First-principles data

According to HSE06 ΔSCF on r²SCAN geometries, an In atom (with a share of the trapped electrons; neighbours O at 2.08, 2.30, 2.40 and 2.42 Å; nearest metal Zn at 2.78 Å; 4.0 Å from the defect) at interstitial H (charge -1; as a hydroxyl; nearest metals Ga at 2.4 Å, Zn at 2.5 Å, Ga at 2.6 Å, Zn at 2.6 Å and Zn at 3.0 Å) in low-density amorphous InGaZnO4 (5.24 g/cm³) (remark: not checked against measurements; a learned potential made the glass; metals trap two of the electrons, and in HSE06 such forms are almost never as stable as charge +1; includes a lasting rearrangement of the glass; without the cell's charged background, about 0.2 eV higher per unit of positive charge) has an EB(In 3d) − ⟨EB(In 3d, defect-free film)⟩ of -0.15 eV.